Computed values

* TaNiSi in F-43m: MACE-MPA-0 (machine-learned potential) B_0 233 GPa
* Al4PAs2Sb in P-42m, +1.2% uniaxial deformation along [110]: PBEsol E(ε) − E(0) 1.012 meV per atom, tension-positive uniaxial stress 1.159 GPa